First-principles data

crystal  symmetry  method  result
trigonal SnAg6Co  P31m  DFT-r2SCAN  largest atomic moment 1.69 μB; size of the spin polarisation at Fermi level 2 %
SrCaSi2F12  R-3m  G0W0 from r2SCAN, before the exciton  computed band gap by G0W0, before the exciton 12.92 eV